Task: estimate the ωB97M-V/SMD//B3LYP-D4 with no outer waters result for [VF₅(OH)]2- (solvent: water) (doublet state, octahedral geometry).
Answer: smallest V–F Wiberg bond index (WBI) 0.46, largest Wiberg index of any bond between vanadium and fluorine 0.64 and vanadium–hydroxo Wiberg bond order (WBO) 0.77